## trigonal KNa3Th2P4 [P-3m1]
r2SCAN+rVV10 results
density: 4.52 g/cm³
energy above competing phases: 19 meV/atom
cohesive energy: 4.12 eV/atom

## alpha-CdSO4 [Pmn21]
DFT (r2SCAN) results
density: 4.71 g/cm³
energy above competing phases: -92 meV/atom
cohesive energy: 4.10 eV/atom
observed: density 4.69 g/cm³ (orthorhombic, 298 K)

## tetragonal TbBe2Si2 [I4/mmm]
DFT (r2SCAN) results
density: 5.24 g/cm³
energy above competing phases: 120 meV/atom
states at Fermi level: 0.33 per eV per atom

## AcMg2Pd2 [P-3m1]
DFT (r2SCAN) results
density: 6.59 g/cm³
energy above competing phases: 141 meV/atom
cohesive energy: 3.57 eV/atom
states at Fermi level: 0.31 per eV per atom

## Cs5C8 [R-3m]
r2SCAN+rVV10 results
density: 2.40 g/cm³
energy above competing phases: 23 meV/atom
cohesive energy: 5.08 eV/atom
states at Fermi level: 0.53 per eV per atom

## orthorhombic Pt2Si [Pnma]
DFT (r2SCAN) results
density: 15.79 g/cm³
energy above competing phases: 123 meV/atom
cohesive energy: 5.99 eV/atom
states at Fermi level: 0.14 per eV per atom
observed: Pt2Si (I4/mmm): density 16.268 g/cm³ (X-ray)

## Os2FeSi [Fm-3m]
DFT (r2SCAN) results
density: 14.94 g/cm³
energy above competing phases: 39 meV/atom
cohesive energy: 6.56 eV/atom
states at Fermi level: 0.55 per eV per atom

## cubic LiMg2Ga [Fm-3m]
DFT (r2SCAN) results
density: 2.88 g/cm³
energy above competing phases: 2 meV/atom
cohesive energy: 2.16 eV/atom
states at Fermi level: 0.21 per eV per atom